two-component LDA predicts that tetragonal Na₂BeGeO₄ in I4̄ (vacancy: Na1) has a positron lifetime in the defect-free lattice of 162 ps and a share of the positron within 2 Å of the missing Na1 of 72 %.